Nb at the Σ13 (431)[-111] STGB in bcc Mo, substituting for Mo 3.5 Å from the boundary plane, one solute atom per 1.01 nm²
functional: DFT-r2SCAN
remark: this method missed its lab check
solute segregation energy, referenced to a substitutional site in bulk Mo (negative values favour segregation): 0.05 eV